Calculations on Si–Si bond rupture in aqueous medium with F⁻ as the etching species (silicon represented by the cluster SiF3–SiH2SiH3) (3 further explicit waters, etchant at 1 mol/L, associative path) with r2SCAN-D4/SMD//B3LYP-D4 (remark: this method missed its lab check; no saddle was found, so a constrained structure stands in for it) yield a Gibbs energy of the first transition state relative to the separated reactants (Si-F forms, 25 °C) of 22.9 kJ/mol.